First-principles data

hydroxylated β-Ga2O3(010), with 5.8 terminal OH and 5.8 bridging OH per nm², etch step *Ga + *OH + HCl(g) → *Ga-Cl + H2O(g) (HCl turning OH into H2O), 1.37 nm² slab model by r2SCAN+rVV10 → new Ga-Cl bond length in the product 2.20 angstrom